Computed values

Calculations on La<sub>2</sub>Pt<sub>3</sub>Si (space group P2<sub>1</sub>/m) with isotropic Eliashberg theory in r2SCAN yield a T<sub>c</sub> obtained from the isotropic Eliashberg equations with the r²SCAN functional of 2.1 K.

Calculations on Sr<sub>6</sub>Y<sub>2</sub>Al<sub>4</sub>O<sub>15</sub> (space group C2) with r2SCAN+rVV10 yield a ΔH<sub>f</sub> of -3.4 eV atom⁻¹.

Calculations on Mg<sub>3</sub>Au<sub>2</sub>(105) surface (space group I4/mmm) with DFT (r2SCAN) yield a surface formation energy of 0.9 J m⁻².

Calculations on ZnAl<sub>2</sub>GeN<sub>4</sub> (space group Pmn2<sub>1</sub>) (temperature: 300) with DFT (r2SCAN) yield a phonon thermal conductivity κ<sub>ph</sub> in the direction where it is highest, from the Boltzmann equation with r2SCAN at 300 K of 75.19 W/mK, an average LTC at 300 K excluding isotope scattering, from r2SCAN Boltzmann transport calculations of 75.51 W/mK, a r2SCAN BTE 4ph share of heat-carrying phonon scattering at T = 300 K of 2.6 %, a phonon MFP at 50% of cumulative κ<sub>L</sub> at 300 K from the Boltzmann transport equation with r2SCAN of 586.8 nm, a BTE-calculated LTC along the a axis at 300 K using r2SCAN of 74.69 W/mK and a lattice contribution to the thermal conductivity along b at 300 K (Boltzmann transport, r2SCAN meta-GGA) of 62.17 W/mK.

With phonons alone in r2SCAN, at 300 K, we obtain for Zr<sub>6</sub>C<sub>5</sub> (space group C2/m) an electron MFP at 300 K from r²SCAN of 11.3 nm.

With r2SCAN+U, with HSE06's ε∞, we obtain for copper metavanadate (space group P-1) a highest phonon frequency at Γ with the non-analytical term correction of 1018 cm-1.

With r2SCAN+U, with HSE06's ε∞, we obtain for rhombohedral bismuth ferrite (space group R3c) a low-frequency dielectric constant of 42. Experimentally, it has a static permittivity of 30 (298 K, at 1 MHz).

With r2SCAN+rVV10, we obtain for the (001) surface of InSbTe4 (space group C2/m) a surface formation energy of 0.2 J m⁻².

With DFT (r2SCAN), we obtain for PdPtSi<sub>2</sub>(011) surface (space group P2<sub>1</sub>/m) a work function φ of 4.9 eV.

With Boltzmann equation in the hybrid HSE06, with Hg's mass set to 24.3, we obtain for ordered Mg<sub>0.75</sub>Hg<sub>0.25</sub>Te (space group P-43m) (temperature: 300, mass of: Hg, mass: 24.3) a proportion of lattice thermal conductivity due to interband phonon tunnelling at 300 K (Boltzmann transport, HSE06, modified mass for one element) of 1.58 %, a HSE06-BTE ratio of four-phonon to total scattering for heat-conducting modes at T = 300 K, with the mass of one atomic species altered of 19.4 %, a median mean free path for heat conduction at 300 K from the phonon Boltzmann equation with HSE06 and a modified mass for one element of 193.7 nm, an a-axis phonon thermal conductivity κ<sub>ph</sub> at T = 300 K from HSE06 Boltzmann transport with one element's mass artificially changed of 8.66 W/mK, a κ<sub>ph</sub>,b (300 K, HSE06 BTE, modified mass for one atomic species) of 8.66 W/mK and a κ<sub>lat</sub>,c (300 K, BTE, HSE06, mass substitution on one element) of 8.66 W/mK.

Calculations on Ag<sub>5</sub>Zn<sub>4</sub>Al (space group P4/mmm) with DFT (r2SCAN) yield a ΔH<sub>f</sub> of 0.0 eV atom⁻¹.

Calculations on Ba<sub>3</sub>CaGa<sub>3</sub> (space group P6<sub>3</sub>/mmc) with DFT (r2SCAN) yield a modulus of rigidity of 12 GPa and a Young's modulus (Y) of 30 GPa.